Calculated properties

According to scattering in proportion to the density of states in r²SCAN with spin-orbit coupling, CoGa3 (P42/mnm, No. 136) (temperature: 300, doping: 20) has a Seebeck coefficient with 10²⁰ electrons per cm³ at 300 K, with scattering in proportion to the density of states of -19 μV/K and a Seebeck coefficient with 10²⁰ holes per cm³ at 300 K, with scattering in proportion to the density of states of -20 μV/K. At the r²SCAN+U level, Na3CrF6 (P21/c) shows a bulk modulus of 54 GPa.